DFT results

Formula; Symmetry; Theory; Formation energy [eV per atom]
Sc4InB2N7; Cm; DFT-PBE; -0.96
ordered HgS0.5Se0.5; P63mc; PET-MAD-S 1.6 (machine-learned potential); -0.23